Calculated properties

With HSE06 hybrid DFT, we obtain for InCd2LiS4 in #121 a formation energy from the elements of -0.93 eV per atom.
With DFT-LDA, we obtain for AuCs3O in #221 a formation energy from the elements of -0.75 eV per atom.
With HSE06 hybrid DFT, we obtain for TiZnO3 in #2 a formation energy from the elements of -2.46 eV per atom. In experiments on TiZnO3 (R-3), the formation enthalpy is -309.1 kcal/mol (298 K).
With GGA-PBEsol, we obtain for NiRh2Ta in #123 a formation energy from the elements of -0.54 eV per atom.